- m-HfO2(010) with TiN(001) top and bottom electrodes, Ti atom (bonded to 5 N at 2.05 to 2.13 Å and 1 O at 2.14 Å; bonded to the added O; 2.1 Å into the electrode from the electrode's outer plane) at interstitial O (2.3 Å into the electrode from the electrode's outer plane) in a stack: r²SCAN ΔSCF (remark: atoms' shifts narrowly missed their lab check; one small model of the interface; the stack has a lower, rebuilt form; includes a wider rearrangement of the stack; atoms move off their sites) Ti 2p binding energy shift with respect to the same atom without the defect 0.09 eV
- rutile TiO2 (P42/mnm), Pd on Ti's site, charge 0, atom: Ti with 6 O at 1.94 to 1.98 Å, 3.6 Å from the defect: PBEsol ΔSCF on r²SCAN geometries (remark: such values missed their lab check, which had only other elements) Ti 2p core-level binding energy shift from the defect-free crystal -0.05 eV
- orthorhombic Hf0.5Zr0.5O2 between TiN(111) electrodes, Ti atom (bonded to 2 O at 1.97 to 2.21 Å, 3 N at 1.99 to 2.10 Å and 1 F at 2.22 Å; bonded to the added F; in the electrode's outer plane that the polarization points towards) at interstitial F (1.1 Å outside the electrode's outer plane that the polarization points towards) in a stack: LAK ΔSCF on r²SCAN geometries (remark: atoms' shifts narrowly missed their lab check; one small model of the interface; the stack's own moments are left out) Ti 2p binding energy shift with respect to the same atom without the defect 0.05 eV